Formula; System; Method; Remark; Result
N replacing O near the interface of an amorphous Al2O3 layer on amorphous InGaZn4O7; 2.3 Å into the amorphous Al2O3 from interface 1, at a site bonded to 4 Al; HSE06; "one site in one model; includes a wider rearrangement of the stack; not converged with the cell's size; this method missed its lab check"; effective U for charge state +4 1.43 eV
Si on C's site near the interface of nitrided SiO2 on the polar faces of 4H-SiC; 0.4 Å into the 4H-SiC from interface 2, the C face, (000-1), of 4H-SiC against nitrided SiO2, at a site bonded to 1 O + 3 Si; TASK; "one site in one model; includes a wider rearrangement of the stack; not converged with the cell's size; the same calculation in HSE06 missed its lab check"; effective U for charge state +1 0.52 eV
V_N near the SiO2/Al0.25Ga0.75N interface on the polar faces of Al0.25Ga0.75N; 5.8 Å into the Al0.25Ga0.75N from interface 2, the N face, (000-1), of Al0.25Ga0.75N against SiO2, at a site bonded to 2 Al + 2 Ga; TASK; "one site in one model; includes a wider rearrangement of the stack; not converged with the cell's size; an unsure charge correction; the same calculation in HSE06 missed its lab check"; effective U for charge state +2 -0.26 eV
interstitial H near the interface of HfO2/SiO2 on Si0.75Ge0.25(001) strained to Si; 1.4 Å into the amorphous SiO2 from interface 4, the lower (001) face of Si0.75Ge0.25 against SiO2, bonded to 1 Si at charge +1, bonded to 1 Si at charge -1; r2SCAN; "one site in one model; its rebonding leaves an atom further out short of a bond; the same calculation in HSE06 missed its lab check"; effective U for charge state 0 0.46 eV
Ga vacancy near the GaAs(110)/HfO2 interface; 1.1 Å into the GaAs from interface 2, the lower (110) face of GaAs against HfO2, at a site bonded to 3 As + 1 O; r2SCAN; "one site in one model; includes a wider rearrangement of the stack; the defect moves or rebonds away from this site; not converged with the cell's size; the same calculation in HSE06 missed its lab check"; "effective U for charge state -1 1.23 eV; effective U for charge state -2 -0.99 eV"
near-interfacial nitrogen vacancy in the Al2O3/Al0.25Ga0.75N(0001) system; 6.1 Å into the Al0.25Ga0.75N from interface 2, the N face, (000-1), of Al0.25Ga0.75N against Al2O3, at a site bonded to 1 Al + 3 Ga; HSE06; "one site in one model; this method missed its lab check"; "effective U for charge state +2 -0.19 eV; effective U for charge state +1 2.68 eV; effective U for charge state 0 0.19 eV"
C in place of Si close to the boundary between the Al2O3 film and the 4H-SiC(0001) substrate; 3.4 Å into the 4H-SiC from interface 1, the Si face, (0001), of 4H-SiC against Al2O3, at a site bonded to 4 C; r2SCAN; "one site in one model; the same calculation in HSE06 missed its lab check"; "effective U for charge state 0 3.53 eV; effective U for charge state -1 -0.25 eV"
silicon vacancy near the interface of HfO2/SiO2 on the (110) surface of Si; 0.8 Å into the Si from interface 1, the upper (110) face of Si against SiO2, at a site bonded to 1 O + 3 Si; TASK; "one site in one model; includes a wider rearrangement of the stack; the same calculation in HSE06 missed its lab check"; effective U for charge state +1 -0.73 eV
Ga replacing Hf near the interface of an amorphous HfO2 layer on amorphous InGa3Zn2O8; 1.9 Å into the amorphous HfO2 from interface 1, at a site bonded to 6 O; r2SCAN; "one site in one model; involves a charge at which the stack's own anions bond to each other; not converged with the cell's size; the same calculation in HSE06 missed its lab check"; effective U for charge state 0 -0.23 eV
oxygen interstitial close to the amorphous HfO2/amorphous Al2O3 interface; 1.7 Å into the amorphous Al2O3 from interface 1, bonded to 2 Al + 1 Hf at charge +2, bonded to 3 Al at charge -2; r2SCAN; "one site in one model; the defect moves or rebonds away from this site; its depth differs with its charge; the same calculation in HSE06 missed its lab check"; "effective U for charge state +1 0.31 eV; effective U for charge state 0 0.94 eV"
H_i near the Si3N4/GaN(1-100) interface; 3.4 Å into the amorphous Si3N4 from interface 2, bonded to 1 N at charge +1, bonded to 1 Si at charge -1; HISS; "one site in one model; the H stays a proton, with its electrons on the stack's own atoms; not converged with the cell's size; the same calculation in HSE06 missed its lab check"; effective U for charge state 0 -1.80 eV
interstitial C near the interface of Si4O5N2 on Si(001); 0.7 Å into the Si from interface 2, bonded to 1 H + 3 Si at charge +2, bonded to 3 Si at charge -2; TASK; "one site in one model; the defect moves or rebonds away from this site; the same calculation in HSE06 missed its lab check"; effective U for charge state +1 -0.35 eV
V_O near the interfaces of a Hf0.5Zr0.5O2/SiO2 bilayer on Si(001); 1.3 Å into the amorphous SiO2 from interface 4, the lower (001) face of Si against SiO2, at a site bonded to 2 Si; TASK; "one site in one model; the same calculation in HSE06 missed its lab check"; effective U for charge state +1 -1.17 eV
V_Si near the interface of Si0.5Ge0.5 grown pseudomorphically on Si(001); 2.0 Å into the Si from interface 1, at a site bonded to 4 Si; HISS; "one site in one model; a nearby site is lower; a lower state of another sort isn't counted; the same calculation in HSE06 missed its lab check"; "effective U for charge state +1 0.17 eV; effective U for charge state 0 0.56 eV; effective U for charge state -1 0.24 eV"
O_i near the Al2O3/GaN(0001) interface; 0.1 Å into the amorphous Al2O3 from interface 2, the N face, (000-1), of GaN against Al2O3, bonded to 3 Al at charge 0, bonded to 3 Al at charge -2; HSE06; "one site in one model; includes a wider rearrangement of the stack; the defect moves or rebonds away from this site; not converged with the cell's size; its depth differs with its charge; this method missed its lab check"; effective U for charge state -1 -0.91 eV
O vacancy in the vicinity of the a-SiO2/a-La2O3 interface; 4.6 Å into the amorphous SiO2 from interface 2, at a site bonded to 2 Si; HSE06; "one site in one model; this method missed its lab check"; effective U for charge state -1 -0.24 eV
Ta on Hf's site near the interface of amorphous HfO2 on amorphous SiO2; 0.1 Å into the amorphous HfO2 from interface 2, at a site bonded to 7 O; r2SCAN; "one site in one model; includes a wider rearrangement of the stack; not converged with the cell's size; the same calculation in HSE06 missed its lab check"; "effective U for charge state -1 0.78 eV; effective U for charge state -2 -0.13 eV; effective U for charge state -3 0.77 eV"
interstitial hydrogen close to the interface of amorphous Al2O3 with the (001) face of In2O3 in the bixbyite structure; 2.6 Å into the bixbyite In2O3 from interface 2, bonded to 1 O at charge +1, bonded to 1 Al + 1 In at charge -1; HSE06; "one site in one model; not converged with the cell's size; its depth differs with its charge; this method missed its lab check"; effective U for charge state 0 -3.97 eV
O vacancy near the o-Hf0.5Zr0.5O2(100)/a-Al2O3 interface; 2.1 Å into the orthorhombic Hf0.5Zr0.5O2 from interface 1, at a site bonded to 2 Hf + 1 Zr; HISS; "one site in one model; the same calculation in HSE06 missed its lab check"; "effective U for charge state +1 0.40 eV; effective U for charge state 0 1.16 eV; effective U for charge state -1 -0.32 eV"
interstitial Si near the interface of SiO2 on Si3N4; 1.8 Å into the amorphous SiO2 from interface 1, bonded to 1 N + 2 O + 1 Si at charge +2, bonded to 2 O + 2 Si at charge 0; HISS; "one site in one model; includes a wider rearrangement of the stack; the defect moves or rebonds away from this site; not converged with the cell's size; the same calculation in HSE06 missed its lab check"; effective U for charge state +1 -0.44 eV
near-interface H_i at the GaAs(001)/pseudomorphic In0.5Ga0.5P interface; 4.2 Å into the GaAs from interface 1, bonded to 1 As + 1 Ga at charge +1, bonded to 1 Ga at charge -1; HISS; "one site in one model; the same calculation in HSE06 missed its lab check"; effective U for charge state 0 -0.74 eV
O interstitial in amorphous InGaZnO4 (cooling rate 3 K/ps); at a site where it rests at charge 0 as a peroxide ion, with O bonded to In at 2.19 Å, In at 2.22 Å, Zn at 2.26 Å, and O bonded to Ga at 2.10 Å, Zn at 2.11 Å; r2SCAN; "a learned potential made the glass; not checked against measurements, and a related check on crystals missed; a single hole may be bound too weakly; one site in one model"; correlation energy U including structural relaxation -0.02 eV
interstitial O in the SiO2/Si(001) interface region; 0.4 Å into the Si from interface 1, bonded to 2 Si at charge +2, bonded to 2 Si at charge -2; TASK; "one site in one model; includes a wider rearrangement of the stack; its rebonding leaves an atom further out short of a bond; the defect moves or rebonds away from this site; its depth differs with its charge; the same calculation in HSE06 missed its lab check"; effective U for charge state 0 6.10 eV